Simulation summary

With WC, we obtain for the (11-20) facet of rhombohedral ordered AlAs0.5Sb0.5 (R3m, rhombohedral) (d_slab = 14.6 Å) an EA of 4.42 eV.
With HSE06, we obtain for the (010) facet of orthorhombic AlBN2 (Pmc21, orthorhombic) (d_slab = 5.0 Å) an EA of 2.91 eV.
With PBEsol+D3, we obtain for a sheet of 2H-SnS2 (P-3m1) (1 layer) an EA of 5.16 eV. In experiments on SnS2 (P-3m1), the electron affinity is 4.24 eV.
Calculations on the (10-10) surface of SrMg2FeH8 (P-3m1) (3.9 Å film) with PBE (remark: doubtful) yield an EA of 2.07 eV.
Calculations on the (110) surface of Pb2SSe (P4/mmm) (12.0 Å film) with r2SCAN yield an EA of 3.16 eV.
With HSE06, we obtain for the (110) facet of chalcopyrite CdGeAs2 (I-42d, tetragonal) (d_slab = 6.4 Å) an EA of 4.50 eV.
With PBEsol, we obtain for the (11-20) surface of KMgNiO6I (P312) (5.2 Å film) an EA of 5.74 eV.
Calculations on the (11-20) facet of CuPt-ordered In0.5Ga0.5Sb (d_slab = 4.5 Å) with PBE yield an EA of 3.82 eV.
Calculations on an atomically thin sheet of α-MoO3 (1L nanosheet) with LDA yield an EA of 7.17 eV. Measurements on MoO3 (Pnma) find an electron affinity of 6.4 eV.
With PBE, we obtain for the (11-20) surface of AlBAs2 (R3m) (3.7 Å film) an EA of 4.01 eV.
With PBE, we obtain for the (11-20) facet of wurtzite GaAs (P63mc, hexagonal) (d_slab = 10.2 Å) an EA of 3.99 eV. Measurements on GaAs (F-43m) find an electron affinity of 4.07 eV (300 K).
With r2SCAN, we obtain for the (11-20) facet of rhombohedral Hg2Cd3S3Se2 (R3m, rhombohedral) (d_slab = 8.6 Å) an EA of 4.46 eV.
With PBEsol, we obtain for an atomically thin sheet of Ge2SiH (bromine replacing the outermost hydrogen) an EA of 4.74 eV.
Calculations on an atomically thin sheet of MoSTe with PBEsol (remark: doubtful) yield an EA of 3.36 eV.
With r2SCAN, we obtain for the (001) facet of ST12 Ge (slab thickness 8.8 Å, H-passivated) an EA of 3.64 eV.
Calculations on the (100) facet of tetragonal SnTiSr2O6 (I4/m, tetragonal) (d_slab = 5.6 Å) with r2SCAN yield an EA of 2.01 eV.
With PBEsol, we obtain for the (100) surface of Si2CN4 (Aea2) (5.5 Å film) an EA of 2.89 eV.
With HSE06, we obtain for the (001) facet of rock-salt SnTe (d_slab = 15.7 Å) an EA of 3.75 eV. In experiments on SnTe (cubic, Fm-3m), the electron affinity is 4.5 eV (298 K).
With r2SCAN+D3(BJ), we obtain for the (001) surface of CdO (Fm-3m) (14.1 Å film) an EA of 4.82 eV.
With LDA, we obtain for the (11-20) facet of hexagonal LiBC (P63/mmc, hexagonal) (d_slab = 4.1 Å) an EA of 3.84 eV.
With PBE0+D3(BJ), we obtain for a sheet of TlGa3Ge4Te4 (Cm) (1 layer) (remark: doubtful) an EA of 3.82 eV.
With PBEsol, we obtain for an atomically thin sheet of trigonal PtS2 (P-3m1, trigonal) (layer count 2) an EA of 4.60 eV.
Calculations on the (11-20) facet of ferroelectric NbLiO3 (R3c, rhombohedral) (d_slab = 10.3 Å) with PBEsol yield an EA of 3.87 eV. Experimentally, NbLiO3 (R3c) has an electron affinity of 1.5 eV.
With r2SCAN, we obtain for the (11-20) facet of trigonal InScYN3 (P3m1, trigonal) (d_slab = 5.0 Å) an EA of 2.90 eV.
With r2SCAN+D3(BJ), we obtain for an atomically thin sheet of monoclinic MoWS3Se (Cm, monoclinic) (layer count 2) (remark: doubtful) an EA of 4.73 eV.
With PBEsol, we obtain for the (101) surface of HfO2 (P42/nmc) (11.9 Å film) an EA of 2.78 eV. Measurements on HfO2 (phase not stated) find an electron affinity of 2.5 eV.
Calculations on an atomically thin sheet of Janus SnSSe (P3m1, trigonal) (1L nanosheet) with RPBE+D3 (remark: doubtful) yield an EA of 4.89 eV.
With HSE06, we obtain for the (11-20) surface of Zn2SeTe (P3m1) (8.3 Å film) an EA of 3.13 eV.
Calculations on the (0001) facet of hexagonal GaBa3N3 (P63/m, hexagonal) (d_slab = 11.4 Å) with vdW-DF-C09 yield an EA of 1.65 eV.
Calculations on the (100) facet of orthorhombic MgGeN2 (d_slab = 5.5 Å) with HSE06@PBE yield an EA of 3.06 eV.
With HSE06@PBE, we obtain for the (11-20) facet of trigonal AlGaInAs3 (P3m1, trigonal) (d_slab = 8.2 Å) an EA of 3.76 eV.
Calculations on the (111) facet of antifluorite PtK2Cl6 (Fm-3m, cubic) (d_slab = 11.5 Å) with PBE yield an EA of 4.75 eV.